Calculated properties

| compound | space group | case | functional | remark | specific surface energy [J/m^2] |
|---|---|---|---|---|---|
| cubic PtInGa(110) | F-43m, No. 216 | 10.9-Å-thick slab | PBE | doubtful: it includes the strain energy of another functional's geometry | 0.80 |